First-principles data

orthorhombic HgGaS2Cl in Pnnm, #58 was studied in r²SCAN+rVV10, where its density equals 5.21 g/cm³, its energy above competing phases equals 20 meV/atom and its cohesive energy equals 2.97 eV/atom. The (102) face of orthorhombic Sc6HfZr2 in Amm2, #38 was studied in DFT-PBEsol, where its surface energy equals 1.54 J/m². trigonal Pb2PoO6 in P-31m, #162 was studied in DFT-r2SCAN, where its bulk modulus equals 145 GPa. tetragonal TaNi13Pd2Al4 in P4/mmm, #123 was studied in DFT-r2SCAN, where its formation energy equals -0.43 eV per atom.